Calculated properties

Task: estimate the HSE06-D3(BJ)//r2SCAN+rVV10 result for the reaction N2H4(g) → N2H3* + H* (dissociative adsorption; N2H3 goes to the Al atom and H to the N atom) at two bonded surface atoms (bare Al and bare N) on clean AlN(10-10) (1.23 nm² cell) (remark: r2SCAN+rVV10 missed its lab check on barriers).
Answer: activation barrier (from the adsorbed state) 0.50 eV, transition-state energy (relative to the separated reactants) -2.19 eV and reverse barrier 1.54 eV

Q: What does rev-vdW-DF2//r2SCAN+rVV10 give for the reaction GeH3CH3(g) → GeH2CH3* + H* (dissociative adsorption) at neighbouring atoms of two dimers in one row (bare Si and bare Si) on clean (001) surface of silicon with 2×1 periodicity (2.36 nm² slab cell) (remark: not checked against measurements; other bonds change too; the product isn't quite the equation's)?
A: The reaction energy (from the separated reactants to the product) is -1.82 eV.

Q: What does LAK on r2SCAN geometries give for an In atom (bonded to 5 O at 2.05 to 2.34 Å) in amorphous mixed oxide of indium, gallium and zinc in the atomic proportions 4:1:1 (quenched, defect-free, sample ID 3) (remark: such values missed their lab check, which had only other elements; a learned potential made the glass)?
A: The quadrupole coupling C_Q of ¹¹⁵In is 244 MHz.

Task: estimate the scalar-relativistic ωB97M-V result for an isolated pair of neutral Zn and As atoms (lowest electronic state found, relative to the separate atoms) (remark: not checked against measurements).
Answer: interaction energy (1.2 Å apart) 40.67 eV, interaction energy (1.3 Å apart) 26.09 eV, interaction energy (1.4 Å apart) 16.76 eV, interaction energy (1.5 Å apart) 10.67 eV, interaction energy (1.6 Å apart) 6.681 eV and interaction energy (1.8 Å apart) 2.387 eV

Task: estimate the r2SCAN+SOC + Boltzmann transport with a constant mean free path result for LuGa3 (Pm-3m) (crystal structure from r2SCAN) (remark: the same calculation in r2SCAN missed its lab check).
Answer: apparent carrier density from the size of the mean Hall coefficient at 295 K 22.1 ×10²² cm⁻³ and Hall mobility at 295 K per nm of mean free path 0.308 cm²/(V s)

Task: estimate the RPBE//rev-vdW-DF2 result for the reaction Ti(CH3)Cl* → TiCl* + CH3* on Al-terminated γ-TiAl(110) (remark: this method puts whole depositions too far uphill; may include the slab's own magnetism).
Answer: reaction energy (each species adsorbed separately) 0.48 eV

Task: estimate the transition-state theory on HSE06-D3(BJ)//r2SCAN+rVV10 result for the reaction C4H7O2* + H2 → nPrCOOH + H* at a full inhibitor layer of butanoic acid (bound by nPrCOOH + NH2* → C4H7O2* + NH3; 4.3 per nm²) on amorphous Si3N4 with 4.3 NH2 and 4.3 NH per nm² (1.16 nm² cell, gas at 10 Pa) (remark: r2SCAN+rVV10 missed its lab check on layers' densities and losses; its edge-sharing tetrahedra may be unusually reactive; one patch of a glass that a learned potential made; the loss may only thin the layer; the slab has a lower form).
Answer: log10 of the net rate per site in s⁻¹, ignoring competing reactions (150 °C) -19.1, log10 of the net rate per site in s⁻¹, ignoring competing reactions (250 °C) -15.0, log10 of the net rate per site in s⁻¹, ignoring competing reactions (350 °C) -12.3 and log10 of the net rate per site in s⁻¹, ignoring competing reactions (450 °C) -10.3

Q: What does r2SCAN+rVV10 give for Si(OEt)4 adsorbed on bare β-Ga2O3(010) (coverage 0.73 per nm², intact) (remark: the surface is metastable, as it has a lower form; a bond of the surface opens)?
A: The net Bader charge on the adsorbate is 0.33 e and the vacuum level shift on adsorption is -0.85 eV.